Q: What does GGA-PBEsol give for molybdenum diarsenide (1 1 0) (Cmc2₁) (t_film = 9.3 Å)?
A: The γ_surf is 1.7 J/m2.

Task: estimate the LDA result for the point defect V_Zr⁰ (next to 3 Si and 4 Zn) in ZnZr₂Si (Amm2) (vs. pure elements, 28 atoms/cell) (remark: doubtful: it includes the strain energy of another functional's geometry).
Answer: ΔE_f 4.0 eV

Q: What does HSE06+D3 give for a two-dimensional crystal of NaH₃O₂ (Pbca) (2-layer stack)?
A: The computed smallest valence-to-conduction band gap at the same k-point is 5.748 eV.

Task: estimate the GGA-PBEsol result for Ca₄Pb₃BaTe₈ (I4/mmm) (remark: doubtful).
Answer: direction-averaged hole mass m_h (harmonic mean) 0.152 m₀

Q: What does r²SCAN give for Cd₂Ag₃LiGe₂Se₆Te₂ (P1)?
A: The direction-averaged hole mass m_h (harmonic mean) is 0.244 m₀ and the energy of mixing ΔE_mix (reference states: Li₂CdGeSe₃Te and Ag₂CdGeSe₃Te, both in space group Cm) is -0.498 meV/atom.

Q: What does r²SCAN give for the point defect Pt_Cd in cadmium cyanamide (R-3m) (1-in-16 replacement)?
A: The total spin moment m_s of the cell is 2 μ_B and the maximum atom-resolved spin moment is 1.184 μ_B.

Task: estimate the revPBE0 result for CZTS (I-42m).
Answer: computed largest eigenvalue gap in the neighborhood of the Fermi level 1.932 eV and computed occupied-unoccupied gap 1.932 eV

Q: What does rVV10 give for a two-dimensional crystal of ZnSnSe₂ (P6₃mc) (2-layer stack)?
A: The energy of cleavage is 0.4 J/m2.

Task: estimate the PET-OMat-S (machine-learned potential) result for Mg2Cd2S3Te (P3m1) (remark: without LO-TO splitting).
Answer: top zone-centre optical mode 337 cm-1

Q: What does AM05 give for Tl₂MgSiTeSe₃ (Cm)?
A: The formation enthalpy is -0.6 eV per atom.

Task: estimate the LDA result for Ti₂HfC₂N (I4mm).
Answer: density of states within about 0.2 eV of the Fermi energy 0.270 states/eV per atom

Q: What does r2SCAN+SOC give for SnPd (11-20) (P6₃/mmc) (t_film = 8.1 Å) (remark: doubtful: it includes the strain energy of another functional's geometry)?
A: The γ_surf is 1.1 J/m2.

Q: What does HSE12 give for the (001) surface of LaBiO4 (C2/c) (8.3 Å film)?
A: The computed band gap is 2.8 eV.

Task: estimate the GAM result for P substituting for S (site 2 of 3) in LaS2 (Pnma) (1 in 32).
Answer: computed occupied-unoccupied gap 0.000 eV

Task: estimate the MS1 result for Zr3NbTi2Ge4 (Amm2).
Answer: density of states within about 0.4 eV of the Fermi energy 0.734 states/eV per atom

Q: What does DSH give for K substituting for Ba in BaLa2S4 (I-42d) (1 in 4) (remark: doubtful: a hybrid seldom loses a moment, so this one has probably kept a false state from its start)?
A: The computed occupied-unoccupied gap is 0.000 eV, the total spin moment m_s of the cell is 0.000 μ_B and the maximum atom-resolved spin moment is 0.056 μ_B.